Calculated properties

| crystal | case | functional | remark | lowest single-jump migration energy of F (charge -1) [eV] |
|---|---|---|---|---|
| interstitial F in amorphous In-Ga oxide (In:Ga = 1:5) | mean over sites | HISS | a learned potential made the glass; not checked against measurements; a lower hop is often missed; one hop doesn't show how mobile it is | 0.93 |